gas-phase abstraction Ru(chd)(CO)3 + NH2 → Ru(cyclo[CH2CHCHCHCHCH])(CO)3 + NH3, chd: 1,3-cyclohexadiene by r2SCAN-D4//ωB97X-D3(BJ) (remark: the same calculation in ωB97M-V missed its lab check on activation energies) → Δ‡H at 298 K (doublet PES, referenced to separated reactants) -9.5 kJ/mol
gas-phase reaction CoCp(CO) + C6H5OH → CoH(OC6H5)Cp(CO), second reactant: a molecular model of a phenolic hydroxyl; surface modeled: an oxidised carbon mask, or a resist by ωB97M-V//ωB97X-D3(BJ) (remark: not checked against measurements) → enthalpy barrier at 298 K with respect to the free reactants on the singlet potential energy surface 93.2 kJ/mol
homogeneous gas-phase reaction of the Mo(N(CH3)2)4 precursor with SiH4 (silylated product Mo(N(CH3)2)3(SiH3), byproduct HN(CH3)2) by PBE0-D3(BJ)//ωB97X-D3(BJ) (remark: not checked against measurements) → ΔH‡(298 K) relative to separated reactants on the triplet surface 119.9 kJ/mol
the gas-phase reaction SiEt4 + HF → SiEt3F + C2H6 by ωB97M(2)//PBE0-D3(BJ) (remark: not checked against measurements; the barrier from the reactants' complex may be much higher) → single-step enthalpy of the transition state relative to separated reactants at 298 K 151.2 kJ/mol
the gas-phase reaction InMe2(vinyl) → InHMe2 + C2H2 by ωB97M(2)//PBE0-D3(BJ) (remark: not checked against measurements) → Δ‡H at 298 K (one step) 214.0 kJ/mol
homogeneous gas reaction in which Rh(CH2CHCH2)(CO) oxidatively adds CH3CH2I to afford Rh(CH2CHCH2)(C2H5)I(CO) by PW6B95-D3(BJ)//ωB97X-D3(BJ) (remark: the same calculation in ωB97M-V missed its lab check on activation energies; backside and radical paths weren't searched) → enthalpy barrier at 298 K with respect to the free reactants on the singlet potential energy surface -32.9 kJ/mol
gas-phase reaction Al(N(CH3)2)2Cp → AlH(N(CH3)2)Cp + CH3NCH2 by PBE0-D3(BJ) (remark: the same calculation in ωB97M-V missed its lab check on main-group barriers) → one-step enthalpy of activation, 298 K 171.8 kJ/mol, single-step activation entropy at 298 K and 1 bar 1 J/(mol K)
gas-phase reaction BiH2(hmds) → BiH + SiMe3(NHSiMe3), hmds: bis(trimethylsilyl)amido by CCSD(T)//PBE0-D3(BJ) (remark: not checked against measurements; the products need a change of spin) → Δ‡H at 298 K (one step) 134.5 kJ/mol